formula  system  theory  remark  binding energy to the surface (negative if bound) [eV]
(benzene)(1,3-cyclohexadiene)ruthenium adsorbed on amorphous SiO2 with 4.1 Si-CH3 per nm²  coverage 0.69 per nm², intact  RPBE-D3//r2SCAN+rVV10  not checked against measurements; one small patch, and a learned potential made the glass  -0.62